At the DFT-HSE06 level, KCu2UBr8 (P-1) shows a calculated band gap of 0.1 eV.

According to DFT-r2SCAN, Sc4HfP5 (Immm) has an ε″ (interband, 0.5 eV) of 16, an ε″ (interband, 0.75 eV) of 6.2, an ε″ (interband, 1 eV) of 7.3, an ε″ (interband, 1.25 eV) of 8.7, an ε″ (interband, 1.5 eV) of 9.2 and an ε″ (interband, 2 eV) of 11.

At the DFT-r2SCAN level, LiTaS3 (C2/m) shows a nearest-neighbour bond length d(Ta–S) of 2.44 angstrom and a nearest-neighbour bond length d(Li–S) of 2.56 angstrom.

At the DFT-r2SCAN level, CaAu4Sb (F-43m) shows a calculated E_g (with SOC) of 0.00 eV.

According to DFT-r2SCAN, Ti8VGe2 (C2/m) has a largest spin magnetic moment in an atom-centered sphere of 1.70 μ_B.

At the r²SCAN+rVV10 level, Cs2RbAlSb2 (Ibam) shows an electron band mass of 0.21 m0.

According to r²SCAN shifted to the HSE06 gap, Ba2EuNbO6 (C2/c) has a refractive index at 589 nm at 26° to the c axis of 2.00, a RI at 589 nm (along b) of 2.01 and an index of refraction at 45° to the a-axis for a wavelength of 589 nm of 2.02.

According to DFT-r2SCAN, TiFeCo4 (F-43m) (remark: metallic, and in good metals electrons carry most of the heat) has a bulk/shear modulus ratio of 2.28, a longitudinal wave velocity of 6.18 km s⁻¹, a shear-wave speed c_s of 3.25 km s⁻¹, an average speed of sound of 3.63 km s⁻¹, a Debye temperature T_D of 472 K and a minimal lattice thermal conductivity (k_min) of 1.3 W/(m K).

At the DFT-r2SCAN level, YNb2Pd9 (I4/mmm) shows an ε″ (interband, 3 eV) of 24 and an ε″ (interband, 5 eV) of 8.4.

According to r²SCAN+U+rVV10, Au2VBr6 (C2/c) has a plasma frequency ω_p of 0.67 eV, a Fermi velocity v_F (rms) of 1.26 ×10⁵ m/s, a ρ_0 × λ of 162 ×10⁻¹⁶ Ω m², a smallest principal plasma frequency of 0.15 eV, a largest principal value of ω_p of 1.13 eV and a resistivity–mean free path product along the best axis of 61.7 ×10⁻¹⁶ Ω m².

According to r²SCAN+rVV10, Cs2Hg6S7 (P42nm) has a ΔE(VB1–VB2) of 0.00 eV.

At the DFT-HSE06 level, HfCoNiGa (F-43m) shows a calculated band gap of 0.0 eV.

According to DFT-r2SCAN, YSnO2N (P63cm) has an electron eff. mass (ab plane) of 0.31 m0 and a conduction-band effective mass along c of 0.57 m0.

According to DFT-r2SCAN, CaHfTaIr2 (I-4m2) has an absorption cross section per particle volume (C_abs/V) for a small sphere immersed in water, 400 to 700 nm of 15 μm²/μm³ and an absorption cross section per particle volume (C_abs/V) for a small sphere immersed in water, 700 to 1350 nm of 7.7 μm²/μm³.

At the DFT-r2SCAN level, Ca2NiRhZn (Imm2) shows a number of electrons in occupied 3d states per Ni atom of 9.1, an occupied Ni 3d band center relative to the Fermi level of -1.37 eV, a number of electrons in occupied 4d states per Rh atom of 8.9, an occupied Rh 4d band center relative to the Fermi level of -2.02 eV, a number of electrons in occupied 3d states per Zn atom of 10 and an occupied Zn 3d band center relative to the Fermi level of -7.14 eV.

At the r²SCAN+rVV10 level, the 121Sb Mössbauer spectrum of Ca2PtSb2 (C2/m) shows an average isomer shift relative to InSb of 0.74 mm/s.